compound  space group  case  theory  remark  result
wurtzite AlN  P63mc  interstitial P, charge -1, no free-carrier scattering, averaged over directions  r2SCAN + T-matrix and Boltzmann transport  this method missed its lab check on dopants that give free carriers; the defect's scattering is probably a little low; rough, as it's largely extrapolated to long waves  κL at 300 K with 1 × 10²¹ defects/cm³ 23.9 W m⁻¹ K⁻¹
β-Si₃N₄  No. 176  Mn_Si, defects with charge -2 and 5 unpaired electrons, no phonon scattering by free carriers, mean over crystal directions  PBEsol (partly with r2SCAN force constants) + T-matrix and Boltzmann transport  the same calculation in r2SCAN missed its lab check on dopants that give free carriers; the defect's scattering is probably a little low; leaves out scattering by the defect's spin or reorientation; may not be converged in the phonon mesh; rough, as it's largely extrapolated to long waves; this method makes the pure crystal's conductivity far too high  κL at 300 K with 1 × 10²¹ defects/cm³ 23.2 W m⁻¹ K⁻¹
c-BP  -  Hᵢ, +1 charge state, excluding phonon scattering by free carriers  r2SCAN + T-matrix and Boltzmann transport  this method missed its lab check on dopants that give free carriers; rough, as an atom is too loosely held to be harmonic; its structure depends on the supercell's size  lattice thermal conductivity (LTC) with 1 × 10^17 defects/cm^3 at T = 300 K 471 W m⁻¹ K⁻¹; phonon thermal conductivity at 300 K and a defect density of 1 × 10¹⁸ cm⁻³ 457 W m⁻¹ K⁻¹; lattice heat conductivity for 1 × 10¹⁹ defects per cubic centimeter at 300 K 380 W m⁻¹ K⁻¹; lattice thermal conductivity at 300 K for a defect concentration of 1 × 10²⁰ cm⁻³ 212 W m⁻¹ K⁻¹; κL at 300 K with 1 × 10²¹ defects/cm³ 87.9 W m⁻¹ K⁻¹
3C-SiC  -  Ca_Si, charge state -1, 1 unpaired electron, free-carrier scattering neglected  r2SCAN + T-matrix and Boltzmann transport  this method missed its lab check on dopants that give free carriers; the defect's scattering is probably a little low; leaves out scattering by the defect's spin or reorientation; may not be converged in the phonon mesh  lattice thermal conductivity (LTC) with 1 × 10^17 defects/cm^3 at T = 300 K 502 W m⁻¹ K⁻¹; phonon thermal conductivity at 300 K and a defect density of 1 × 10¹⁸ cm⁻³ 480 W m⁻¹ K⁻¹; lattice heat conductivity for 1 × 10¹⁹ defects per cubic centimeter at 300 K 386 W m⁻¹ K⁻¹; lattice thermal conductivity at 300 K for a defect concentration of 1 × 10²⁰ cm⁻³ 222 W m⁻¹ K⁻¹
α-Ga₂O₃  No. 167  C_O, q = +4, C relaxed off-site to a vacancy–interstitial-like geometry, no electron–phonon scattering, defect density 1e20 cm⁻³, isotropic average  HSE06 (partly with r2SCAN force constants) + T-matrix and Boltzmann transport  the same calculation in r2SCAN missed its lab check on dopants that give free carriers; the defect's scattering is probably a little low  κ_lat at 300 K with boundary scattering (L = 20 nm) 4.19 W m⁻¹ K⁻¹; κ_lat at 300 K with boundary scattering (L = 100 nm) 5.47 W m⁻¹ K⁻¹; κ_lat at 300 K with boundary scattering (L = 1000 nm) 7.36 W m⁻¹ K⁻¹
zinc-blende InP  No. 216  N_P, charge state 0, 1×10²⁰ defects per cm³  PBEsol (partly with r2SCAN force constants) + T-matrix and Boltzmann transport  the same calculation in r2SCAN missed its lab check  κ_lat at 300 K with boundary scattering (L = 20 nm) 3.79 W m⁻¹ K⁻¹; κ_lat at 300 K with boundary scattering (L = 100 nm) 8.87 W m⁻¹ K⁻¹; κ_lat at 300 K with boundary scattering (L = 1000 nm) 20.0 W m⁻¹ K⁻¹
cubic diamond (C)  -  Nᵢ, +1 charge state, excluding phonon scattering by free carriers  r2SCAN + T-matrix and Boltzmann transport  this method missed its lab check on dopants that give free carriers; rough, as it's largely extrapolated to long waves  κL at 300 K with 1 × 10²¹ defects/cm³ 139 W m⁻¹ K⁻¹
zinc-blende Ge₀.₅Si₀.₅  No. 216  Zr_Si, ordered host, charge-neutral defect with zirconium relaxed off-center, defect density 1E20/cm³  r2SCAN + T-matrix and Boltzmann transport  this method missed its lab check; the real, disordered material conducts heat much less well  κ_lat at 300 K with boundary scattering (L = 20 nm) 6.49 W m⁻¹ K⁻¹; κ_lat at 300 K with boundary scattering (L = 100 nm) 11.6 W m⁻¹ K⁻¹; κ_lat at 300 K with boundary scattering (L = 1000 nm) 19.1 W m⁻¹ K⁻¹
GaInZnO₄  No. 160  As_Zn, orientationally averaged, ordered configuration, 1×10²⁰ cm⁻³ defects in the +3 charge state, without scattering by free carriers  r2SCAN + T-matrix and Boltzmann transport  this method missed its lab check on dopants that give free carriers; the defect's scattering is probably a little low; the real, disordered material conducts heat much less well  phonon thermal conductivity at 300 K with defect-induced force-constant changes but no mass difference 16.8 W m⁻¹ K⁻¹
sapphire (Al₂O₃)  -  Mo_Al, neutral charge state, spin moment 3 μB, defect density 1×10²⁰ cm⁻³, orientationally averaged  HSE06 (partly with r2SCAN force constants) + T-matrix and Boltzmann transport  the same calculation in r2SCAN missed its lab check; leaves out scattering by the defect's spin or reorientation  lattice thermal conductivity κL at 300 K in the mass-only approximation for defect scattering 30.2 W m⁻¹ K⁻¹; phonon thermal conductivity at 300 K with defect-induced force-constant changes but no mass difference 34.3 W m⁻¹ K⁻¹
cubic BN  -  As_B, +2 charge state, excluding phonon scattering by free carriers  PBEsol (partly with r2SCAN force constants) + T-matrix and Boltzmann transport  the same calculation in r2SCAN missed its lab check on dopants that give free carriers; the defect's scattering is probably a little low; from a small supercell, whose images affect the defect strongly  lattice thermal conductivity (LTC) with 1 × 10^17 defects/cm^3 at T = 300 K 864 W m⁻¹ K⁻¹; phonon thermal conductivity at 300 K and a defect density of 1 × 10¹⁸ cm⁻³ 828 W m⁻¹ K⁻¹; lattice heat conductivity for 1 × 10¹⁹ defects per cubic centimeter at 300 K 671 W m⁻¹ K⁻¹; lattice thermal conductivity at 300 K for a defect concentration of 1 × 10²⁰ cm⁻³ 352 W m⁻¹ K⁻¹; κL at 300 K with 1 × 10²¹ defects/cm³ 108 W m⁻¹ K⁻¹
zinc-blende GaAs  No. 216  Li_Ga, -2 charge state, excluding phonon scattering by free carriers  r2SCAN + T-matrix and Boltzmann transport  this method missed its lab check on dopants that give free carriers; the defect's scattering is probably a little low; the change in the bonds probably reaches beyond the atoms calculated  lattice thermal conductivity (LTC) with 1 × 10^17 defects/cm^3 at T = 300 K 42.5 W m⁻¹ K⁻¹; phonon thermal conductivity at 300 K and a defect density of 1 × 10¹⁸ cm⁻³ 42.1 W m⁻¹ K⁻¹; lattice heat conductivity for 1 × 10¹⁹ defects per cubic centimeter at 300 K 38.6 W m⁻¹ K⁻¹; lattice thermal conductivity at 300 K for a defect concentration of 1 × 10²⁰ cm⁻³ 24.1 W m⁻¹ K⁻¹; κL at 300 K with 1 × 10²¹ defects/cm³ 9.30 W m⁻¹ K⁻¹
monoclinic HfO2  P21/c  interstitial H, charge -1, no free-carrier scattering, 1e20 defects/cm³, axes a < b < c  HSE06 (partly with r2SCAN force constants) + T-matrix and Boltzmann transport  the same calculation in r2SCAN missed its lab check on dopants that give free carriers; the defect's scattering is probably a little low; the host's anharmonic force constants fit less well than usual  lattice thermal conductivity along the a axis at 300 K 11.6 W m⁻¹ K⁻¹; lattice thermal conductivity along the b axis at 300 K 12.4 W m⁻¹ K⁻¹; phonon thermal conductivity normal to the (001) plane at 300 K 9.95 W m⁻¹ K⁻¹
c-BAs  -  Nᵢ, +1 charge state, excluding phonon scattering by free carriers  HSE06 (partly with r2SCAN force constants) + T-matrix and Boltzmann transport  the same calculation in r2SCAN missed its lab check on dopants that give free carriers; from a small supercell, whose images affect the defect strongly; rough, as an atom is too loosely held to be harmonic  lattice thermal conductivity (LTC) with 1 × 10^17 defects/cm^3 at T = 300 K 1590 W m⁻¹ K⁻¹; phonon thermal conductivity at 300 K and a defect density of 1 × 10¹⁸ cm⁻³ 1320 W m⁻¹ K⁻¹; lattice heat conductivity for 1 × 10¹⁹ defects per cubic centimeter at 300 K 566 W m⁻¹ K⁻¹; lattice thermal conductivity at 300 K for a defect concentration of 1 × 10²⁰ cm⁻³ 146 W m⁻¹ K⁻¹; κL at 300 K with 1 × 10²¹ defects/cm³ 47.7 W m⁻¹ K⁻¹
MgO  No. 225  Pt_Mg, defects of charge +2 at 1 × 10²⁰ cm⁻³, no scattering by free electrons or holes  PBEsol (partly with r2SCAN force constants) + T-matrix and Boltzmann transport  the same calculation in r2SCAN missed its lab check on dopants that give free carriers  lattice thermal conductivity κL at 300 K in the mass-only approximation for defect scattering 41.9 W m⁻¹ K⁻¹
diamond cubic Si  -  Ru_Si, charge state 0, 1×10²⁰ defects per cm³  r2SCAN + T-matrix and Boltzmann transport  this method missed its lab check  κ_lat at 300 K with boundary scattering (L = 20 nm) 13.6 W m⁻¹ K⁻¹; κ_lat at 300 K with boundary scattering (L = 100 nm) 26.3 W m⁻¹ K⁻¹; κ_lat at 300 K with boundary scattering (L = 1000 nm) 41.6 W m⁻¹ K⁻¹
zinc-blende AlP  -  Zn_Al, defects of charge -1 at 1 × 10²⁰ cm⁻³, no scattering by free electrons or holes  HSE06 (partly with r2SCAN force constants) + T-matrix and Boltzmann transport  the same calculation in r2SCAN missed its lab check on dopants that give free carriers; the defect's scattering is probably a little low  κ_lat at 300 K with boundary scattering (L = 20 nm) 11.0 W m⁻¹ K⁻¹; κ_lat at 300 K with boundary scattering (L = 100 nm) 22.3 W m⁻¹ K⁻¹; κ_lat at 300 K with boundary scattering (L = 1000 nm) 38.0 W m⁻¹ K⁻¹
wurtzite BeO  P63mc  vacancy on O's site, charge +2, no free-carrier scattering, 1e20 defects/cm³, averaged over directions  PBEsol (partly with r2SCAN force constants) + T-matrix and Boltzmann transport  the same calculation in r2SCAN missed its lab check on dopants that give free carriers; the defect's scattering is probably a little low; a lower structure may have been missed; this charge state may not be the stable one  κ_lat at 300 K with boundary scattering (L = 20 nm) 39.7 W m⁻¹ K⁻¹; κ_lat at 300 K with boundary scattering (L = 100 nm) 79.8 W m⁻¹ K⁻¹; κ_lat at 300 K with boundary scattering (L = 1000 nm) 127 W m⁻¹ K⁻¹
cubic AlAs  -  As vacancy, +1 charge state, excluding phonon scattering by free carriers  PBEsol (partly with r2SCAN force constants) + T-matrix and Boltzmann transport  the same calculation in r2SCAN missed its lab check on dopants that give free carriers; the defect's scattering is probably a little low; a lower structure may have been missed; this charge state may not be the stable one; rough, as an atom is too loosely held to be harmonic  lattice thermal conductivity (LTC) with 1 × 10^17 defects/cm^3 at T = 300 K 69.3 W m⁻¹ K⁻¹; phonon thermal conductivity at 300 K and a defect density of 1 × 10¹⁸ cm⁻³ 62.8 W m⁻¹ K⁻¹; lattice heat conductivity for 1 × 10¹⁹ defects per cubic centimeter at 300 K 42.2 W m⁻¹ K⁻¹; lattice thermal conductivity at 300 K for a defect concentration of 1 × 10²⁰ cm⁻³ 16.0 W m⁻¹ K⁻¹; κL at 300 K with 1 × 10²¹ defects/cm³ 4.21 W m⁻¹ K⁻¹
bixbyite In₂O₃  -  Ga_In, S₆ site of the In sublattice, net charge +2, ignoring scattering by free electrons and holes  r2SCAN + T-matrix and Boltzmann transport  this method missed its lab check on dopants that give free carriers; the defect's scattering is probably a little low; rough, as an atom is too loosely held to be harmonic  lattice thermal conductivity (LTC) with 1 × 10^17 defects/cm^3 at T = 300 K 13.4 W m⁻¹ K⁻¹; phonon thermal conductivity at 300 K and a defect density of 1 × 10¹⁸ cm⁻³ 13.3 W m⁻¹ K⁻¹; lattice heat conductivity for 1 × 10¹⁹ defects per cubic centimeter at 300 K 12.6 W m⁻¹ K⁻¹; lattice thermal conductivity at 300 K for a defect concentration of 1 × 10²⁰ cm⁻³ 9.13 W m⁻¹ K⁻¹
zinc-blende GaP  No. 216  B_Ga, charge state 0, 1×10²⁰ defects per cm³  PBEsol (partly with r2SCAN force constants) + T-matrix and Boltzmann transport  the same calculation in r2SCAN missed its lab check  lattice thermal conductivity κL at 300 K in the mass-only approximation for defect scattering 64.9 W m⁻¹ K⁻¹; phonon thermal conductivity at 300 K with defect-induced force-constant changes but no mass difference 66.2 W m⁻¹ K⁻¹
rutile SnO₂  -  Ni_Sn, neutral charge state, isotropic average  HSE06 (partly with r2SCAN force constants) + T-matrix and Boltzmann transport  the same calculation in r2SCAN missed its lab check  lattice thermal conductivity (LTC) with 1 × 10^17 defects/cm^3 at T = 300 K 47.7 W m⁻¹ K⁻¹; phonon thermal conductivity at 300 K and a defect density of 1 × 10¹⁸ cm⁻³ 47.6 W m⁻¹ K⁻¹; lattice heat conductivity for 1 × 10¹⁹ defects per cubic centimeter at 300 K 46.6 W m⁻¹ K⁻¹; lattice thermal conductivity at 300 K for a defect concentration of 1 × 10²⁰ cm⁻³ 39.9 W m⁻¹ K⁻¹; κL at 300 K with 1 × 10²¹ defects/cm³ 22.7 W m⁻¹ K⁻¹
diamond-cubic Ge  No. 227  Rh_Ge, defects of charge -1 at 1 × 10²⁰ cm⁻³, no scattering by free electrons or holes  HSE06 (partly with r2SCAN force constants) + T-matrix and Boltzmann transport  the same calculation in r2SCAN missed its lab check on dopants that give free carriers; rough, as its electronic state depends on the k-points; rough, as an atom is too loosely held to be harmonic; the force constants are rough  κ_lat at 300 K with boundary scattering (L = 20 nm) 6.52 W m⁻¹ K⁻¹; κ_lat at 300 K with boundary scattering (L = 100 nm) 11.8 W m⁻¹ K⁻¹; κ_lat at 300 K with boundary scattering (L = 1000 nm) 16.4 W m⁻¹ K⁻¹
tetragonal GeO₂  -  Sb_Ge, charge state +1, free-carrier scattering neglected, defect concentration 1 × 10²⁰ cm⁻³, directionally averaged  HSE06 (partly with r2SCAN force constants) + T-matrix and Boltzmann transport  the same calculation in r2SCAN missed its lab check on dopants that give free carriers  lattice thermal conductivity κL at 300 K in the mass-only approximation for defect scattering 48.0 W m⁻¹ K⁻¹